Calculated properties

sulvanite-type Cu3TaS4, Bi incorporated on the S sublattice, substitution level 1/16 by SCAN (remark: doubtful: the moment doesn't fit the electron count, so bands are partly filled on this k-mesh) → calculated widest gap near the Fermi level 1.595 eV, calculated gap between filled and empty levels 0.000 eV; vs experiment: undoped Cu3TaS4 (sulvanite, P-43m): band gap = 2.75 eV
NbSe2Br2 (space group P-1), sheet, 2 layers by PBE+D3(BJ) → electron effective mass 1.82 electron masses
Zr2Pt2Si3Ge (space group Pmm2) by LDA → density 9.372 g/cm³, mean distance to the nearest neighbour 2.562 Å, lattice constant a 3.663 Å, lattice constant b 7.358 Å, lattice constant c 4.795 Å, mean distance from Si to its 8 nearest neighbours 2.646 Å
InGaSSe (space group R3m), 2D slab, thickness of 2 layers by HSE06@PBE (remark: doubtful) → electron affinity 3.77 eV